FeIr2 (space group #11), neutral point defect H_i, 24-atom cell, Ir-rich by HSE06 hybrid DFT (remark: doubtful: it includes the strain energy of another functional's geometry) => defect formation energy 0.75 eV
Bi3AsSe3 (space group P21/m), (010) surface, 4.2 Å film by HSE06 hybrid DFT => electron affinity 4.20 eV
Ti2PdZn (space group #139) by DFT (PBEsol) => formation enthalpy -0.37 eV atom⁻¹
Ta2RuPt (space group #12), (001) slab, 9.7 Å film by HISS+SOC (remark: doubtful: it includes the strain energy of another functional's geometry) => surface energy γ 2.47 J m-2
Cs2GeCl4Br2 (space group #139), (100) slab, 11.1 Å film by r2SCAN meta-GGA => surface energy γ 0.13 J m-2
Cu3Au5In (space group #8) by PET-MAD-S 1.6 (machine-learned potential) => Debye temperature from elastic wave velocities 165.2 K
Cs2PdAuO4 (space group Amm2) by r2SCAN meta-GGA => lattice constant a 5.999 angstrom, cell parameter along the b axis 5.194 angstrom, c 12.52 angstrom, crystal density 5.392 g/cc, avg. NN distance rNN 2.235 angstrom, shortest interatomic distance d_min 1.983 angstrom
TaNbMoS5Se (space group P1) by rev-vdW-DF2 (remark: doubtful: it includes the strain energy of another functional's geometry) => ΔH_mix relative to Ta2MoS5Se (Cm) and Nb2MoS5Se (Cm) -0.299 meV atom⁻¹